Computed values

Q: What does r²SCAN give for Se at the P position complexed with C at the P position (SeP–CP) in indium monophosphide (charge 0, Cs symmetry, local vibrational mode: the 3rd highest of 3, mainly a stretch of In-C)?
A: The ¹²C→¹³C isotope shift of the harmonic frequency for the defect's C atom is -19.1 cm⁻¹.

Task: estimate the r2SCAN + a Boltzmann size-effect model result for HfAu3 (Pmmn, orthorhombic) ((111) top surface, current in that plane and perpendicular to [10-1], single crystal with fully diffuse surfaces, with the a axis shorter than b) (remark: not checked against measurements; its bulk resistivity comes from a calculation that missed its lab check).
Answer: 295 K resistivity of a square nanowire, 5 nm × 5 nm cross-section 40.4 uOhm cm, 295 K resistivity of a square nanowire, 10 nm × 10 nm cross-section 28.7 uOhm cm and 295 K resistivity of a square nanowire, 20 nm × 20 nm cross-section 22.9 uOhm cm

Q: What does HSE06+D3(BJ) give for S replacing O near the interface of amorphous SiO2 on a single MoS2 layer (2.5 Å into the amorphous SiO2 from interface 2, at a site bonded to 2 Si) (remark: one site in one model)?
A: The total spin magnetisation in charge state 0 is 0.00 μB, the d(S–Si), shortest bond of the S atom, q = 0 is 2.115 Å and the intrinsic atomic orbital (IAO) partial charge of S in charge state 0 is -0.46 e.

Task: estimate the r2SCAN-D4//ωB97X-D3(BJ) result for the gas-phase dissociative electron attachment e⁻ + VHEt3 → VEt3⁻ (rearranged) + H (remark: not checked against measurements).
Answer: thermochemical threshold E_th(0 K) 1.59 eV

Q: What does ωB97X-D3(BJ) give for gaseous Mg(CH3O)Cp?
A: The dipole moment μ is 1.11 D.

Q: What does optB88-vdW//rev-vdW-DF2 give for adsorbed Si(CH3)3(OC(CH3)(CHC(CH3)(O))) on platinum (111) (remark: the same calculation in rev-vdW-DF2 missed its lab check)?
A: The chemisorption or physisorption energy (negative if bound) is -1.91 eV and the formation energy w.r.t. CH4(g) + H2O(g) + SiH4(g) + H2(g) is 3.61 eV.

Q: What does LC-ωPBE-D3(BJ)/SMD//B3LYP-D4 give for aqueous Si-N scission with F⁻ as the etching species (SiF3-NHCH3 cluster for SiCN) (3 further explicit waters, etchant at 1 mol/L, associative path) (remark: this method missed its lab check; the change with temperature is unreliable; ωB97M-V's Si-N barriers are far below those from measured etch rates)?
A: The log10 of the Eyring rate constant per bond (s⁻¹) at 80 °C and 1 M etchant is 5.6.

Task: estimate the PBEsol on r2SCAN+rVV10 geometries result for the O interstitial at the 180° domain wall on (100) in polar orthorhombic (Pca21) Hf0.5Zr0.5O2 (with the tetragonal pattern reversed and the polar layers in register, cations ordered in planes that alternate along c, charge -2, defect at (0, 0, 0.5) of the non-polar parent's cell, one defect per 51 Å² of wall) (remark: not checked against measurements; the extra O can hold its layer partly reversed; the wall slides freely from some places; uncorrected for its images' field, which can attract the wall).
Answer: domain-wall binding energy of the defect (positive = bound) 0.372 eV

Task: estimate the r2SCAN+rVV10 result for a free-standing (101) film of 6 cation layers cut from anatase (I41/amd) TiO2 (2×1 cell, bare, doped with 1 Ta for Ti and 1 N for O per 39 Å² cell, dopants in the middle layers) (remark: not checked against measurements; the k-mesh can miss a band edge).
Answer: ionisation potential averaged over the two faces 7.33 eV, χ (mean of both faces) 5.08 eV and calculated band gap (counting any surface states) 2.26 eV

Task: estimate the HSE06 on r2SCAN geometries result for an O atom (neighbours Ga at 1.85 Å (which has 4 O), Ga at 1.88 Å (5 O), In at 2.21 Å (5 O); 3.9 Å from the defect) at an O vacancy (charge +2; the missing O was bonded to 2 In and 1 Ga; nearest metals In at 2.1 Å, In at 2.7 Å, Ga at 3.0 Å, Ga at 3.0 Å and Ga at 3.2 Å) in amorphous In-Ga oxide (In:Ga = 1:1) (remark: such values missed their lab check; a learned potential made the glass; includes a lasting rearrangement of the glass).
Answer: ¹⁷O quadrupolar coupling constant C_Q -4.01 MHz and η_Q 0.73

Task: estimate the PBEsol on HSE06 geometries result for Mg at the Al position complexed with Hf at the Al position (MgAl–HfAl) in alpha-aluminum(III) oxide (R-3c, rhombohedral) (charge -1, spin 1/2, about C3 symmetry, nucleus: Al with 6 O at 1.86 to 1.99 Å, 3.73 Å from the atom with the most spin) (remark: the isotropic part lacks core polarization).
Answer: ²⁷Al isotropic hyperfine coupling constant 17.7 MHz and ²⁷Al anisotropic hyperfine constant b (A∥ = a + 2b) 1.29 MHz

Task: estimate the HSE06 on r2SCAN+rVV10 geometries result for monoclinic Hf0.5Zr0.5O2, space group P21/c, doped with gadolinium (12.5% of cation sites) and containing 3.12% compensating oxygen vacancies (clamped to the polar phase's (001) plane at 0% biaxial strain, in its own lowest orientation, one quasi-random Hf14Zr14Gd4O62 cell) (remark: not checked against measurements; 4f levels left out).
Answer: ΔE_HOMO relative to the polar Pca2_1 film, aligned at the anions -0.05 eV and CBM position referenced to the CBM of the polar Pca21 film, using anion alignment -0.13 eV

Task: estimate the HSE result for a regular Al-O bond near the interface of SiO2 on the polar faces of Al0.25Ga0.75N (0.1 Å into the amorphous SiO2 from interface 1, the metal face, (0001), of Al0.25Ga0.75N against SiO2, total charge 0, reaction: Al-O + H2O → Al-OH + H-O) (remark: one path at one site in one model; may include a change elsewhere in the stack; not checked against measurements).
Answer: forward barrier height 2.35 eV, reverse energy barrier 0.16 eV and ΔE_rxn 2.19 eV

Task: estimate the LC-ωPBE-D3(BJ)/SMD//B3LYP-D4 with no outer waters result for the aqueous conversion of [RuO2(C6H6O7)(H2O)] (trigonal bipyramidal, triplet, ligand bound by 1 alcohol O and 1 carboxyl O, protonated at carboxyl O ×2) to [RuO(C6H6O7)(OH)2(H2O)] (octahedral, singlet, ligand bound by 1 alcohol O and 1 carboxyl O, protonated at carboxyl O ×2) (balanced by liquid water; ligand, in any protonation state: citrate) (remark: not checked against measurements).
Answer: standard Gibbs free energy change at 25 °C 36.9 kJ/mol

Task: estimate the rev-vdW-DF2 result for Pd_4 on β-Si3N4(10-10) (4.5 NH2 nm⁻² and 4.5 NH nm⁻²) (lowest form found, unreacted with the surface) (remark: the same calculation in r2SCAN+rVV10 missed its lab check; may include a change of the surface itself).
Answer: average adatom–adatom binding energy per atom of the cluster, isolated-adatom reference (positive = attractive) 0.71 eV and energy to remove one atom from the cluster as an isolated adatom 1.34 eV

Q: What does HSE06 on r2SCAN geometries give for a Zn atom (neighbours O at 1.86, 1.94, 2.05 and 2.12 Å; nearest metal Zn at 2.71 Å; 2.72 Å from the defect) at an O vacancy (charge +2; the missing O was bonded to 2 In, 1 Ga and 1 Zn; nearest metals In at 2.1 Å, Ga at 2.4 Å, In at 2.7 Å, Zn at 2.7 Å and In at 3.5 Å) in non-crystalline In–Ga–Zn oxide with [In]:[Ga]:[Zn] = 2:1:1 (remark: such values missed their lab check; a learned potential made the glass)?
A: The zinc-67 quadrupolar coupling C_Q is -27.9 MHz and the η_Q is 0.83.

Task: estimate the PBEsol on r2SCAN geometries result for interstitial P in amorphous W64B20N16 (relaxed from the largest voids, mean over sites) (remark: not checked against measurements; a learned potential made the glass).
Answer: insertion energy relative to bulk P -0.41 eV

Q: What does HSE give for S at the N position complexed with Fe at the Ga position (SN–FeGa) in gallium mononitride (charge +1, spin 5/2, about C3v symmetry, nucleus: Ga with 3 N at 1.91 Å and 1 S at 2.26 Å, 3.75 Å from the atom with the most spin, mean of 3 alike)?
A: The C_Q(⁶⁹Ga) is 42.5 MHz, the quadrupolar asymmetry parameter η_Q is 0.07, the spin density integrated over the atom's Voronoi cell is 0.006 electrons, the spin-up minus spin-down p occupation in the atom's PAW sphere is 0.002 electrons and the d-projected spin magnetization within the atom's PAW sphere is 0.002 electrons.

Q: What does harmonic transition-state theory on RPBE//rev-vdW-DF2 give for SiH3CH3* → CH3* + SiH3* on Br-precovered, Si-terminated TaSi2(10-12) (7.9 Br/nm²) (1.53 nm² cell) (remark: the surface itself rearranges; an adsorbed state may be short-lived; the layer has a lower arrangement that the search missed; the layer rearranges into a higher form than its reference, and a lower one may exist; may include a further rebuilding of the surface; the reactant is unbound in this method, so this means little)?
A: The log10 of the forward rate constant in s⁻¹ at 200 °C is -41.3, the log10 of the forward rate constant in s⁻¹ at 300 °C is -32.3 and the log10 of the forward rate constant in s⁻¹ at 400 °C is -25.9.

Task: estimate the PBE0-D3(BJ)/SMD//B3LYP-D4 result for the aqueous cleavage of the Sn-O bond of Sn(CH3)2(OH)-OSn(OH)2CH3 (a cluster model of a tin-oxo resist) by F⁻ (3 further explicit waters, etchant at 1 mol/L, a path on which the metal first binds the new group) (remark: this method missed its lab check; rough, as its top isn't a saddle; the metal has fewer neighbors than in many solids, so may react far more easily than its film; the metal may hold too few waters; ωB97M-V's barriers on metals are below measured ones; forms with a further bridge, which can be much lower, were left out).
Answer: effective activation Gibbs energy at 25 °C (maximum rise above the lowest preceding minimum, reactants included) 31.2 kJ/mol and log10 of the Eyring rate constant per bond (s⁻¹) at 25 °C and 1 M etchant 7.3

Task: estimate the GGA-PBEsol result for the band of the wag of NH2 bonded to two Hf (mixed with the twist of NH2 bonded to two Hf; one mode per cell) at the reacting site before the step N-H* + SiMe3(NMe2) → N-SiMe3* + HNMe2 on m-HfO2(001), aminated, with bridging NH2 and bridging OH densities of 3.8 and 3.8 per nm² respectively (1.1 nm² cell) (remark: not checked against measurements).
Answer: surface-normal component of the infrared intensity per cell 1.5 km/mol

Q: What does LAK on r2SCAN geometries give for an O atom (bonded to 4 Zn at 1.92 to 1.99 Å) in a-GaZnO (Ga:Zn = 1:2) (defect-free, quenched sample 7) (remark: such values missed their lab check; a learned potential made the glass)?
A: The ¹⁷O quadrupolar coupling constant C_Q is 1.63 MHz.

Task: estimate the ωB97M-V//r2SCAN+rVV10 result for ZrCp(NMe2)3 adsorbed on α-cristobalite SiO2(101) with 4.9 F per nm² (coverage 0.61 per nm², intact) (remark: not checked against measurements; at best metastable, as a reacted form is lower in r2SCAN+rVV10).
Answer: E_slab+ads − E_slab − E_ads,free -0.69 eV

Task: estimate the r²SCAN result for an O dangling bond (backed by one Si) with added H near the interface of SiO2 on Si(001) under 1.5% biaxial compression (5.4 Å into the amorphous SiO2 from interface 1) (remark: one site in one model; shallow levels aren't counted; a lower structure may be missing).
Answer: stable defect charge state q from VBM to CBM of Si 0.00 e

Q: What does RPBE on r2SCAN+rVV10 geometries give for a short-circuited TiN(111)/Al0.67Sc0.33N(0001)/TiN(111) capacitor with a wurtzite film and Ti-terminated electrodes (8 cation planes thick, ordered alloy with zigzag chains of the rarer cation, rock-salt TiN strained to fit the film, single domain, with 1/3 O added for each outermost cation at its top interface, polarized away from the top interface) (remark: not checked against measurements; the electrode is strained by up to 5.6%; an interface reacted; includes any change in the interface's reconstruction)?
A: The formation energy of the O-rich interface from the stoichiometric one, referenced to O2 at 0 K without correction is -3.25 eV per O added.

Task: estimate the LAK on r2SCAN geometries result for a Ga atom (neighbours O at 1.83, 1.85, 1.89 and 1.97 Å; nearest metal Ga at 2.99 Å; 4.15 Å from the defect) at an O vacancy holding one H (charge 0; as H on metal; the missing O was bonded to 1 In and 2 Ga; nearest metals Ga at 1.9 Å, In at 2.2 Å, Ga at 2.3 Å, Ga at 3.1 Å and Ga at 3.5 Å) in a-InGaO (In:Ga = 1:5) (remark: not checked against measurements; a learned potential made the glass; the isotropic part lacks core polarization; this form is never the stable one in HSE06).
Answer: isotropic hyperfine parameter for ⁶⁹Ga 442 MHz, principal ⁶⁹Ga hyperfine coupling constant of smallest magnitude 418 MHz, ⁶⁹Ga hyperfine coupling A_yy (intermediate-magnitude principal value) 419 MHz and ⁶⁹Ga hyperfine principal value (largest in magnitude) 490 MHz

Q: What does CCSD(T)//ωB97X-D3(BJ) give for the gas-phase dissociative electron attachment e⁻ + InCl3(NCMe) → InCl3⁻ + MeCN (NCMe: acetonitrile) (remark: not checked against measurements)?
A: The thermochemical threshold E_th(0 K) is -1.46 eV.

Q: What does RPBE ΔSCF on r2SCAN+rVV10 geometries give for a W atom (bonded to O and 4 Cl, and to 2 Ir of the surface) of intact adsorbed WOCl4 on clean Ir(111) (coverage 0.98 per nm²) (remark: its lab check passed, but had no case like this; partly dissociated, with a bond stretched by over 18%; its calibration, in a metal, may not carry over; at best metastable, as a reacted form is lower; less sure for a transition metal in a compound)?
A: The W 4f7/2 core-level binding energy (CLBE, Fermi-level reference, aligned to one measured peak) is 32.88 eV.

Q: What does r²SCAN give for an O atom (bonded to 2 In and 2 Zn; 2.93 Å from the defect) at an O vacancy holding one H (charge +1; as H on metal; the missing O was bonded to 1 In, 1 Ga and 1 Zn; nearest metals Zn at 1.9 Å, In at 2.2 Å, In at 3.0 Å, Zn at 3.1 Å and Zn at 3.1 Å) in non-crystalline In–Ga–Zn oxide with [In]:[Ga]:[Zn] = 2:1:3 (remark: such values missed their lab check; a learned potential made the glass; includes a lasting rearrangement of the glass)?
A: The ¹⁷O quadrupolar coupling constant C_Q is 3.11 MHz and the η_Q is 0.83.

Q: What does r²SCAN give for a Zn atom (with a share of the trapped electrons; neighbours O at 1.96, 2.03 and 2.06 Å; nearest metal Zn at 2.50 Å; 1.63 Å from the defect) at an O vacancy (charge 0; the missing O was bonded to 1 In and 2 Zn; nearest metals Zn at 1.6 Å, Zn at 1.6 Å, In at 2.1 Å, Zn at 2.8 Å and In at 3.0 Å) in amorphous In-Ga-Zn oxide (In:Ga:Zn = 1:1:2) (remark: not checked against measurements; a learned potential made the glass; with the core hole its sign may differ)?
A: The Zn 1s XPS binding energy shift (initial-state approximation) referenced to the mean of all Zn sites in the defect-free film is 0.63 eV and the change in the atom's initial-state Zn 1s binding energy on introducing the defect is 0.93 eV.

Q: What does RPBE//r2SCAN+rVV10 give for the reaction O-H* + TiBr4 → O-TiBr3* + HBr (first ligand exchange) on hydroxylated anatase TiO2(001) surface with a terminal OH density of 4.7 nm⁻² (1.28 nm² cell) (remark: not checked against measurements)?
A: The E(separated products) − E(separated reactants) is 0.71 eV, the reaction energy at the most stable site found, from separated reactants to separated products is 0.42 eV, the product-complex energy relative to the separated reactants (products adsorbed, not yet desorbed) is 1.14 eV and the E_des (product) is -0.43 eV.

Q: What does harmonic transition-state theory on RPBE//rev-vdW-DF2 give for the splitting of surface-bound SiHCl3 into adsorbed SiHCl2 and one chlorine adatom on the silicon-terminated (110) face of Mo3Si precovered with 5.9 iodine atoms per square nanometer (1.35 nm² cell) (remark: the layer rearranges into a higher form than its reference, and a lower one may exist; only an estimate, as no saddle converged; the reactant is unbound in this method, so this means little)?
A: The log10 of the forward rate constant in s⁻¹ at 200 °C is -23.5, the log10 of the forward rate constant in s⁻¹ at 300 °C is -17.5 and the log10 of the forward rate constant in s⁻¹ at 400 °C is -13.2.